Ba₂SbGeAs [P2₁/m, monoclinic] / DFT (LDA) (remark: doubtful) / density of states within about 0.2 eV of the Fermi level 0.139 states/eV per atom
Sr2Rh4NiP3 [P-4m2], +2% biaxial strain in the (100) plane / DFT (r2SCAN) / density of states within about 0.2 eV of the Fermi level 0.562 states/eV per atom / spin polarisation near the Fermi level -1.92 % / largest spin moment on one atom 0.636 μB
WCo7 [Fm-3m], -1% biaxial strain in the (001) plane / DFT (r2SCAN) / density of states within about 0.2 eV of the Fermi level 0.855 states/eV per atom / spin polarisation near the Fermi level -55.04 % / largest spin moment on one atom 2.130 μB / orbital moment of the most magnetic element 0.062 μB / energy relative to the unstrained cell 1.345 meV/atom / mean in-plane stress, positive in tension -2.193 GPa
Pt₃Co [Pmmn, orthorhombic] / DFT-PBEsol / density of states within about 0.2 eV of the Fermi level 1.280 states/eV per atom / spin polarisation near the Fermi level -43.44 % / largest spin moment on one atom 2.077 μB [experimental value: Pt3Co (Cu3Au type, Pm-3m): ordered moment = 1.64 μB (for Co, atomically ordered)]
AlNi₃Si₂ [P4/mmm, tetragonal], pressurized to 2.5 GPa / hybrid DFT (HSE06) / density of states within about 0.2 eV of the Fermi level 0.165 states/eV per atom
Ag₂Au₆Mn [C2/m, monoclinic] / hybrid DFT (HSE06) / density of states within about 0.2 eV of the Fermi level 0.234 states/eV per atom / spin polarisation near the Fermi level 6.33 % / largest spin moment on one atom 4.573 μB
Ru₂Mo₃V₄ [P3̄m1, trigonal] / AM05 / density of states within about 0.2 eV of the Fermi level 0.702 states/eV per atom
Pb₄Au₃SrBaAs [Pmm2, orthorhombic], at the lattice parameters of BaSrAu₃Al₄As / r2SCAN+SOC (remark: doubtful) / density of states within about 0.2 eV of the Fermi level 0.300 states/eV per atom
BiMoTi₂Zr₄ [Amm2, orthorhombic] / SOGGA11 / density of states within about 0.2 eV of the Fermi level 0.861 states/eV per atom
NiAs-type NbS, ε_[11̄00] = +3%, uniaxial / hybrid DFT (HSE06) / density of states within about 0.2 eV of the Fermi level 0.541 states/eV per atom / mean Fermi velocity 6.548 10⁵ m/s / energy relative to the unstrained cell 7.818 meV/atom / uniaxial stress, positive in tension 5.858 GPa
Al₂B₃N₃As₂ [R3m, rhombohedral] / vdW-DF2 / density of states within about 0.2 eV of the Fermi level 0.120 states/eV per atom
V₂SnS₅Te [P3m1, trigonal], biaxial ε∥ = +0.5%, (0001) plane / DFT (r2SCAN) / density of states within about 0.2 eV of the Fermi level 0.136 states/eV per atom / spin polarisation near the Fermi level 84.01 % / largest spin moment on one atom 1.276 μB
Pt₆Ru₂Cr [C2/m, monoclinic] / DFT-PBEsol (remark: not the ground state) / density of states within about 0.2 eV of the Fermi level 1.198 states/eV per atom / spin polarisation near the Fermi level 8.92 % / shear modulus (Hill average) 104.8 GPa / Young's modulus (Hill average) 280.1 GPa / largest spin moment on one atom 0.994 μB / Poisson's ratio (Hill average) 0.336
anti-CdI2-type Ti2O [P-3m1], +4.5% shear strain between [0001] and [1-100] / revTPSS / density of states within about 0.2 eV of the Fermi level 0.359 states/eV per atom / mean Fermi velocity 3.908 10⁵ m/s
Ni₄Fe₃ [R3, rhombohedral] / DFT-PBEsol / density of states within about 0.2 eV of the Fermi level 1.014 states/eV per atom / spin polarisation near the Fermi level -65.75 % / largest spin moment on one atom 2.590 μB
Cr8Pt [I4/mmm] / r2SCAN+rVV10 / density of states within about 0.2 eV of the Fermi level 0.988 states/eV per atom
In₃MgCo [Pm3̄m, cubic] / OFR2 / density of states within about 0.2 eV of the Fermi level 0.528 states/eV per atom
AlCoSr₂ [R3m, rhombohedral], at the lattice parameters of Sr₂PdAl / AM05 / density of states within about 0.2 eV of the Fermi level 0.977 states/eV per atom / mean Fermi velocity 3.029 10⁵ m/s
NbF₄ [I4/mmm, tetragonal], under biaxial strain of +3% in the (001) plane, other dimensions fixed / HISS / density of states within about 0.2 eV of the Fermi level 0.305 states/eV per atom
GaBiO [R-3m] / DFT (r2SCAN) / density of states within about 0.2 eV of the Fermi level 0.328 states/eV per atom
CuAg₉ [C2/m, monoclinic], pressurized to 8 GPa / DFT (r2SCAN) / density of states within about 0.2 eV of the Fermi level 0.232 states/eV per atom
PdGe₃P₄ [I4̄2m, tetragonal] / SG4 / density of states within about 0.2 eV of the Fermi level 0.052 states/eV per atom
Sc₄SbTe₄ [C2/m, monoclinic], ε_[001] = +2%, uniaxial / hybrid DFT (HSE06) / density of states within about 0.2 eV of the Fermi level 0.260 states/eV per atom / energy relative to the unstrained cell 2.090 meV/atom / uniaxial stress, positive in tension 1.188 GPa
HfTiNaTe₄ [Cm, monoclinic], at the lattice parameters of NaCrHfTe₄ / DFT-PBEsol / density of states within about 0.2 eV of the Fermi level 0.620 states/eV per atom / spin polarisation near the Fermi level 15.62 % / largest spin moment on one atom 0.219 μB
ScRu2As2 [I4/mmm] / OFR2 / density of states within about 0.2 eV of the Fermi level 0.436 states/eV per atom
CoCu [Pm-3m] / mBEEF (remark: doubtful: the cell isn't fully relaxed) / density of states within about 0.2 eV of the Fermi level 0.931 states/eV per atom / mean Fermi velocity 3.433 10⁵ m/s / spin polarisation near the Fermi level -68.67 % / largest spin moment on one atom 1.839 μB
Co₂WHf₃Ge₃ [Amm2, orthorhombic] / DFT (r2SCAN) / density of states within about 0.2 eV of the Fermi level 0.504 states/eV per atom
Mn2CoMg [F-43m], on the lattice of Mn2CoAl / MVS / density of states within about 0.2 eV of the Fermi level 0.720 states/eV per atom / mean Fermi velocity 2.077 10⁵ m/s / spin polarisation near the Fermi level -38.10 % / largest spin moment on one atom 3.409 μB
Ru₄Cs₂As₃P [Amm2, orthorhombic] / WC / density of states within about 0.2 eV of the Fermi level 0.568 states/eV per atom
auricupride (AuCu₃) / hybrid DFT (HSE06) / density of states within about 0.2 eV of the Fermi level 0.228 states/eV per atom
CdPtIr₅La₂ [Cm, monoclinic], pressurized to 10 GPa / BEEF-vdW / density of states within about 0.2 eV of the Fermi level 0.908 states/eV per atom
Sr2InBi5 [Cmmm], +6.75% shear strain between [100] and [010] / DFT-PBEsol (remark: doubtful) / density of states within about 0.2 eV of the Fermi level 0.665 states/eV per atom / energy relative to the unstrained cell 11.94 meV/atom